Computed values

Ti(OMe)4 adsorbed on amorphous HfO2 with 6.7 OH per nm², molecularly adsorbed at 0.84 per nm² | r2SCAN+rVV10 (remark: one small patch, and a learned potential made the glass; a bond of the surface opens) | shortest O-Hf bond length between adsorbate and surface: 2.20 Å | shortest Ti-O bond length between adsorbate and surface: 2.02 Å | largest Δr(Ti–O) upon adsorption: 0.171 Å | largest Δr(C–O) upon adsorption: 0.018 Å